Compound, Symmetry, Case, Theory, Remark, Result
monoclinic K2CdBr2Cl2, C2/m, (001)-plane biaxial strain: -2.25%, r2SCAN meta-GGA, without LO-TO splitting, highest Γ-point phonon frequency 227 cm^-1
BaHfAs2O8, C2/m, -, HSEsol, -, theoretical direct band gap 6.071 eV